aqueous-phase [Ru(C2H3O2)(H2O)5]+, octahedral, singlet, ligand bound by 1 carboxyl O; ligand, in any protonation state: acetate | ωB97M-V/SMD//B3LYP-D4 with no outer waters | Ru-O(carboxyl) bond order (Wiberg) 0.37 | lowest Ru–OH2 Wiberg bond index 0.26 | highest Wiberg bond index (WBI) between Ru and a coordinated water molecule 0.30
thermal Rh ALD on Rh(111) using Rh(EtCp)(chd) and (CH3)2NNH2, doses: 10 Pa for 2 s then 100 Pa for 10 s, with 5 s purges, chd: 1,3-cyclohexadiene | a mean-field microkinetic model on optB88-vdW//rev-vdW-DF2 (worse than guessing on published processes) (remark: this model missed its lab check; the model has no sink for the precursor's carbon, so any that stays limits growth; self-limited growth, with solid C favoured) | net Rh growth per cycle at 400 °C 0.37 atoms/nm²
ion-pair dissociation channel e⁻ + CF2BrCF2Br → CF2Br⁻ + CF2Br⁺ + e⁻ (gas phase), parent molecule: 1,2-dibromotetrafluoroethane | B2GP-PLYP-D3(BJ)//ωB97X-D3(BJ) (remark: not checked against measurements) | reaction threshold energy from thermochemistry at 0 K 9.80 eV
B1 zirconium(III) nitride | RPBE//rev-vdW-DF2 (remark: not checked against measurements) | free energy of formation at 200 °C from solid zirconium and N2 gas at 1 bar, with harmonic phonons -1.311 eV atom⁻¹ | free energy of formation at 300 °C from solid zirconium and N2 gas at 1 bar, with harmonic phonons -1.262 eV atom⁻¹ | free energy of formation at 400 °C from solid zirconium and N2 gas at 1 bar, with harmonic phonons -1.215 eV atom⁻¹
CHC adsorbate layer on Si-terminated IrSi(011), indexed with b < a < c, slab cell with a surface area of 1.57 nm² | optB88-vdW//rev-vdW-DF2 (remark: not checked against measurements; the surface itself rearranges) | ΔE_f per adsorbate at 5.1 nm^-2 vs. CH4(g) and H2(g), mean 3.51 eV | ΔE_f per adsorbate at 7.6 nm^-2 vs. CH4(g) and H2(g), mean 3.59 eV | ΔE_f per adsorbate at 12.1 nm^-2 vs. CH4(g) and H2(g), mean 3.92 eV
Si4O5N2 in the amorphous state, reaction Si-N + NH3 → Si-NH2 + H-N of one molecule with one Si-N bond, at one 1.84 Å bond picked for a low transition state and for a low product, with the attacked Si bonded to 3 O and 1 N, and the leaving N to 3 Si at angles of 110° and 142° to the bond | r²SCAN+rVV10 (remark: a learned potential made the glass; the molecule falls apart with no barrier) | computed product-state energy gap of the cell at the Gamma point 4.57 eV
bare C54 TiSi2(001) surface, reaction RuCpEt(CO)2 → C9H9O2Ru* + H* (by C-H scission; RuCpEt(CO)2 = dicarbonyl(cyclopentadienyl)(ethyl)ruthenium), in-plane cell area 1.57 nm², pressure of the gas 10 Pa | transition-state theory on rev-vdW-DF2//r²SCAN+rVV10 (remark: this method missed its lab check on sticking probabilities; the product is barely a minimum; the slab has a lower form; with estimated vibrations) | log10(k_rev/s⁻¹) at 250 °C 13.0
B2 nickel monoaluminide (No. 221), nickel-site vanadium | RPBE (remark: not checked against measurements) | trace of the relaxation volume tensor 6.5 Å³ | solute local moment 1.9 Bohr magnetons | difference in total spin moment between the defective and perfect supercells, M(defect) − M(perfect) 2.6 Bohr magnetons | strain derivative of the formation energy under tensile biaxial strain in the (001) plane -42 meV/% | slope of defect formation energy vs. axial tensile strain, uniaxial stress in the [100] direction -13 meV/%
an extra Pb atom in amorphous Si3N4, charge +1, mean over cells' lowest sites | DFT (r2SCAN) (remark: this method missed its lab check; a learned potential made the glass; charge or spin leaves the guest in some cells; the guest binds to a flaw of the glass in some cells) | minimum interatomic distance to Pb 2.42 Å
aluminum in place of an ruthenium atom in amorphous Ru46W28N26, averaged over sites | DFT (r2SCAN) (remark: not checked against measurements; a learned potential made the glass; only 1 site gave a value; sites were chosen for an easy hop of the host's atom) | migration barrier into a neighboring Ru vacancy 0.59 eV | ΔE_a vs Ru self-diffusion, vacancy hop (barrier difference − binding) -0.15 eV
gas-phase proton-transfer reaction InF3 + HCOOH → In(HCOO)F2 + HF | transition-state theory with Eckart tunneling on r²SCAN-D4//ωB97X-D3(BJ) (remark: the same calculation in ωB97M-V missed its lab check on rates; in ωB97M-V at 300 °C it's limited by collisions, so only an upper bound; overstated, as the saddle lies below the reactants) | log10(k_∞/cm³ molecule⁻¹ s⁻¹) at 100 °C -9.4 | log10(k_∞/cm³ molecule⁻¹ s⁻¹) at 200 °C -9.4 | log10(k_∞/cm³ molecule⁻¹ s⁻¹) at 300 °C -9.3 | log10(k_∞/cm³ molecule⁻¹ s⁻¹) at 400 °C -9.3
polar orthorhombic (Pca21) Hf0.5Zr0.5O2 with Sc on 3.12% of the cation sites and Ta on 3.12% of the cation sites, stress-free, one quasi-random Hf15Zr15ScTaO64 cell, lowest unconstrained path found for polarization reversal in 32 formula units | DFT-LDA (remark: not checked against measurements) | polarization reversal barrier 56.2 meV per formula unit
amorphous In-Zn oxide (In:Zn = 1:2), O atom (bonded to 2 In and 2 Zn; 3.84 Å from the defect) at interstitial H (charge +1; as a hydroxyl; nearest metals Zn at 2.3 Å, Zn at 2.4 Å, In at 2.4 Å, Zn at 2.4 Å and In at 2.8 Å) | LAK on r²SCAN geometries (remark: such values missed their lab check; a learned potential made the glass) | ¹⁷O C_Q 1.19 MHz
adatom of silicon on the Si–Ti-terminated (010) facet of TiSi in the FeB structure, bulk-terminated surface | RPBE + transition-state theory with r²SCAN vibrations (remark: the same calculation in r2SCAN missed its lab check on pure metals' adatoms; this ideal face wouldn't be stable in equilibrium) | log10 of the in-plane defect diffusivity perpendicular to [001] in cm²/s at 300 °C -6.4
hcp-Ru(11-20) slab with one Al atom adsorbed per supercell, surface area per cell: 80 Å² | DFT (r2SCAN) | average Ru–Al bond length between deposited atoms and the substrate 2.58 Å
Ge (germanium), tungsten hopping between interstitial positions, path: the lowest for long-range travel, charge 0 | DFT (PBEsol) (remark: a change of spin could lower the barrier; a rival form or path lies close; the same calculation in r2SCAN missed its lab check) | lowest principal value of the migration dipole tensor, P_saddle − ⟨P_ground⟩ with the ground state averaged over its orientations (positive when it dilates the lattice) 4.5 eV | middle principal value of the elastic dipole difference between the transition state and the orientational average of the ground state, positive for expansion 5.1 eV | maximum eigenvalue of the elastic dipole difference P_saddle − ⟨P_gs⟩, with ⟨ ⟩ the average over orientations (positive = expansive) 14.3 eV